Computed values

AuRhCu2 (space group P4/mmm) was studied in PET-OMAD-S (machine-learned potential) (remark: doubtful: it relaxed to a cell whose proportions differ from the given one's by over 8%), where its wavenumber of the lowest-lying optical phonon at the Brillouin zone centre (negative if imaginary) equals 109.0 cm⁻¹.
rhombohedral Sc2SbS (space group R-3m, rhombohedral) was studied in r2SCAN, where its wavenumber of the lowest-lying optical phonon at the Brillouin zone centre (negative if imaginary) equals 169.4 cm⁻¹, its phonon-limited in-plane resistivity ρ_ab at 300 K equals 34.61 micro-ohm cm, its ρ_c (phonon-limited, 300 K) equals 60.01 micro-ohm cm, its electron-phonon mass enhancement parameter λ equals 0.460 and its conduction-electron mean free path at 300 K equals 4.484 nm.
Within r2SCAN, orthorhombic Sb2SiO5 (space group Cmc2_1, orthorhombic) (remark: doubtful: it relaxed to a cell whose proportions differ from the given one's by over 8%) is found to have a wavenumber of the lowest-lying optical phonon at the Brillouin zone centre (negative if imaginary) of 54.51 cm⁻¹, a mean electronic dielectric constant ε_∞ of 4.266 and a long-wavelength index of refraction (isotropic average) of 2.066.
Within HSE06, anti-NiAs-type NbN (under uniaxial strain of +1.6% in the [0001] direction) is found to have a wavenumber of the lowest-lying optical phonon at the Brillouin zone centre (negative if imaginary) of 179.2 cm⁻¹.